Simulation summary

| formula | symmetry | system | functional | onset of strong absorption (10 per μm) [eV] | reflectance at 589 nm [%] | refractive index at 589 nm | extinction coefficient at 589 nm | refractive index at 193 nm | extinction coefficient at 193 nm |
|---|---|---|---|---|---|---|---|---|---|
| BaCdGeS4 | P21/m | - | TASK | 4.295 | 14.50 | 2.230 | 0.000 | 2.612 | 1.502 |
| AuCs5O2Te | P4/mmm | - | PBEsol | 2.562 | 16.44 | 2.362 | 0.060 | 1.527 | 1.073 |
| ZnPb3O4 | Amm2 | - | HSE06 | 2.632 | 20.37 | 2.642 | 0.092 | 2.060 | 1.251 |
| Mg2Ti2Ir2InAl | P-4m2 | +1% biaxial strain in the (001) plane | evGW0@r²SCAN | 1.771 | 55.46 | 6.222 | 1.931 | 1.510 | 2.475 |